Computed values

freestanding Hf0.5Zr0.5O2 membrane with (100) faces and 6 cation layers, derived from the polar oIII polymorph (Pca2_1), polar axis c, Hf and Zr in alternate planes, 1×2 cell, bare, doped with 1 Zn for Hf and 1 O vacancy per 51 Å² cell, dopants in the middle layers; r²SCAN+rVV10 (remark: not checked against measurements; the doped film is only metastable; includes a rearrangement of a face; its sign can depend on which middle layer the dopants took); change on doping in the vacuum-level step (face with the higher vacuum level before doping minus face with the lower vacuum level before doping): 0.07 eV
freestanding HfO2 membrane with (001) faces and 6 cation layers, derived from the polar oIII polymorph (Pca2_1), polar axis c, 1×2 cell, with 2 × (OH⁻ added on the positive face and H⁺ added on the negative face), doped with 2 N for O and 1 O vacancy per 52 Å² cell, dopants in the outermost cation layer at the polarization's negative face; r²SCAN+rVV10 (remark: not checked against measurements; sensitive to the arrangement of H); change on doping in the vacuum-level step (polarization's positive face minus polarization's negative face): -1.19 eV
freestanding ZrO2 membrane with (001) faces and 6 cation layers, derived from the polar oIII polymorph (Pca2_1), polar axis c, 1×2 cell, with 2 × (OH⁻ added on the positive face and H⁺ added on the negative face), doped with 1 Mg for Zr and 1 O vacancy per 53 Å² cell, dopants in the outermost cation layer at the polarization's positive face; PBEsol on r²SCAN+rVV10 geometries (remark: not checked against measurements; the doped film is only metastable; includes a lasting rearrangement of the host; sensitive to the arrangement of H); change on doping in the vacuum-level step (polarization's positive face minus polarization's negative face): -0.28 eV
freestanding Hf0.5Zr0.5O2 membrane with (001) faces and 6 cation layers, derived from the polar oIII polymorph (Pca2_1), polar axis c, Hf and Zr in alternate planes, 1×2 cell, with 2 × (OH⁻ added on the positive face and H⁺ added on the negative face), doped with 2 Sm for Hf and 1 O vacancy per 53 Å² cell, dopants in the middle layers; LDA on r²SCAN+rVV10 geometries (remark: not checked against measurements; the doped film is only metastable; includes a rearrangement of a face; sensitive to the arrangement of H; its sign can depend on which middle layer the dopants took); change on doping in the vacuum-level step (polarization's positive face minus polarization's negative face): -1.10 eV
freestanding ZrO2 membrane with (111) faces and 6 cation layers, derived from the polar oIII polymorph (Pca2_1), polar axis c, with 1 × (OH⁻ added on the positive face and H⁺ added on the negative face), doped with 2 Y for Zr and 1 O vacancy per 46 Å² cell, dopants in the outermost cation layer at the polarization's positive face; r²SCAN+rVV10 (remark: not checked against measurements; includes a lasting rearrangement of the host; sensitive to the arrangement of H); change on doping in the vacuum-level step (polarization's positive face minus polarization's negative face): -0.80 eV
a free-standing (001) film of 6 cation layers cut from polar orthorhombic (Pca21) Hf0.5Zr0.5O2, polar axis c, Hf and Zr in alternate planes, 1×2 cell, with 2 × (OH⁻ added on the positive face and H⁺ added on the negative face), doped with 2 Lu for Hf and 1 O vacancy per 53 Å² cell, dopants in the outermost cation layer at the polarization's negative face; r²SCAN+rVV10 (remark: not checked against measurements; sensitive to the arrangement of H); change on doping in the vacuum-level step (polarization's positive face minus polarization's negative face): 0.05 eV
free-standing (-111) slab of monoclinic (P21/c) HfO2 with 6 cation layers, with 2 H2O taken up on each face, doped with 1 La for Hf and 1 interstitial H per 44 Å² cell, dopants in the outermost cation layer; r²SCAN on r²SCAN+rVV10 geometries (remark: not checked against measurements; sensitive to the arrangement of H); change on doping in the vacuum-level step (face near the dopants minus far face): -0.20 eV
vacuum-separated ZrO2 (101) slab containing 6 cation planes and constructed from the tetragonal structure (space group P42/nmc), indexed on a 3.6 × 3.6 × 5.2 Å cell, with 2 H2O taken up on each face, doped with 1 Ge for Zr per 45 Å² cell, dopants in the outermost cation layer; LDA on r²SCAN+rVV10 geometries (remark: not checked against measurements; sensitive to the arrangement of H); change on doping in the vacuum-level step (face near the dopants minus far face): 0.34 eV